Computed values

According to GLLB-SC, wurtzite GaP (P63mc) (+1.5% shear strain between [1-100] and [0001]) has an electron effective mass of 0.19 mₑ. Experiment gives GaP (F-43m) an electron mass of 0.254 m_e (n-type, cyclotron mass, B along [100], pulsed-field cyclotron resonance).